NaAg2TlSe2 (11-20) in P-3m1, trigonal, 6.7 Å thick film by HISS+SOC => EA 3.75 eV
In3Al2P4As (010) in Imm2, orthorhombic, 6.1 Å thick film by r2SCAN => EA 4.85 eV
Cr2TeO6, (001)-cut slab, ~9 Å thick by PBEsol => EA 5.78 eV
SrMg2F6 (10-11) in P-31m, trigonal, 13.6 Å thick film by GAM => EA 1.75 eV
BaCaAu2As2 in P-3m1, (11-20) surface, 4.5 Å film by optB88-vdW => EA 3.23 eV
CsVI3 (10-10) in P63/mmc, hexagonal, 13.8 Å thick film by PBEsol (remark: not the ground state) => EA 2.57 eV
sodium iodate (100) in Pnma, orthorhombic, 6.4 Å thick film by HSE06 => EA 2.75 eV
MgSnO3 in R3c, (11-20) surface, 10.5 Å film by LDA => EA 5.73 eV
CaLa2ZrO6 in P21/c, (010) surface, 9.0 Å film by PBEsol => EA 2.03 eV
Na3Ba3AsSb2 in P-62m, (10-10) surface, 21.6 Å film by revTPSS => EA 2.12 eV
Ni5O8 in C2/m, (100) surface, 9.0 Å film by r2SCAN (remark: not the ground state) => EA 5.01 eV
BeAg2SnTe4 (100) in I-42m, tetragonal, 6.1 Å thick film by r2SCAN => EA 4.65 eV
InGaPSb (100) in Pmm2, orthorhombic, 14.7 Å thick film by SOGGA => EA 4.23 eV
Sc2SbAsSTe5, freestanding sheet by r2SCAN (remark: doubtful) => EA 4.66 eV
Li4SrBi2 (11-20) in R-3m, rhombohedral, 7.2 Å thick film by PBEsol => EA 3.61 eV
HfZr2S3Se3, neutral S-site vacancy (next to 1 Hf and 2 Zr) in a sheet, calculated in a cell of 27 atoms by mTASK (remark: doubtful) => EA 4.32 eV
Ag2TlAsS4 in I222, (010) surface, 10.2 Å film by WC => EA 4.06 eV
ordered InAs0.2Sb0.8 (100) in I-4, tetragonal, 20.3 Å thick film by HSE06 => EA 3.55 eV
SnPtS2Se2, neutral S on the Se site (next to 1 Pt and 2 Sn) in a sheet, calculated in a cell of 36 atoms by HSE06 (remark: doubtful) => EA 4.33 eV
SnGe5S4Se8, freestanding sheet by HSE06 => EA 5.42 eV
Rb2NaIrCl6 (11-20) in P-3m1, trigonal, 14.0 Å thick film by rVV10 => EA 3.56 eV
Cu2ZnGeS2Se2 (010) in Pmn21, orthorhombic, 13.2 Å thick film by vdW-DF3-opt1 => EA 4.51 eV
NaLuSe2 (11-20) in R-3m, rhombohedral, 6.0 Å thick film by HSE06 => EA 2.70 eV
ordered AlAs0.2Sb0.8 (100) in Imm2, orthorhombic, 4.3 Å thick film by PBEsol => EA 3.82 eV